Computed values

Compound & Symmetry & Theory & Electron effective mass m* [m₀] \\
\hline
HgAuF5 & P-1 & r²SCAN+rVV10 & 0.47 \\
InSBr & P3m1 & r²SCAN+rVV10 & 0.45 \\
K$_2$PtU$_3$O$_{12}$ & R$\bar{3}$m & DFT-r2SCAN & 18.00 \\
URb₂Se₂Br₂ & I4/mmm, tetragonal & r²SCAN+rVV10 & 3.70 \\
Cs3I2Cl & P-3m1 & r²SCAN+rVV10 & 0.38 \\
LiGaSnO$_4$ & Imma & DFT-r2SCAN & 0.35 \\
K$_3$GaTe$_3$ & P2$_1$/c & r²SCAN+rVV10 & 0.91 \\
LiCa$_3$FeO$_6$ & R$\bar{3}$c & r²SCAN+U & 3.40 \\
Na$_3$Au(S$_2$O$_3$)$_2$·2H$_2$O & P2$_1$/c & DFT-r2SCAN & 7.70 \\
AcMgIO$_6$ & P312 & DFT-r2SCAN & 0.60 \\
CeYSe$_3$ & Cmcm & r²SCAN+rVV10 & 0.59 \\
CaMoO$_4$ & C2/m & DFT-r2SCAN & 2.50 \\
Zr$_2$Pt$_2$InSb & I$\bar{4}$2d & DFT-r2SCAN & 0.95 \\
Mg$_2$VO$_2$(BO$_3$) & Pbam & r²SCAN+U & 5.70 \\
C$_{18}$H$_{14}$O & P2$_1$ & r²SCAN+rVV10 & 4.90 \\
RbKSiSe$_3$ & C2/m & r²SCAN+rVV10 & 0.82 \\